Simulation summary

Calculations on Ge₂TeSe₄S₂ [C2, #5] with r2SCAN+rVV10 yield a shortest bond length from Se to its first coordination sphere of 2.553 angstrom and a longest Se bond length in the first coordination shell of 2.780 angstrom.
With HSE06 hybrid DFT, we obtain for Pb₅SeTe₄ [C2/m, #12] a shortest bond length from Se to its first coordination sphere of 3.130 angstrom and a longest Se bond length in the first coordination shell of 3.131 angstrom.
With r2SCAN+D3(BJ), we obtain for beta-AuSe a shortest bond length from Se to its first coordination sphere of 2.429 angstrom and a longest Se bond length in the first coordination shell of 2.498 angstrom.
With HSE06 hybrid DFT, we obtain for KSeO₂F [P2₁/m, #11] a shortest bond length from Se to its first coordination sphere of 1.634 angstrom and a longest Se bond length in the first coordination shell of 1.634 angstrom.
Calculations on Zr₃TiSe₂Te₆ [P2/m, #10] with r2SCAN+D3(BJ) yield a shortest bond length from Se to its first coordination sphere of 2.675 angstrom and a longest Se bond length in the first coordination shell of 2.714 angstrom.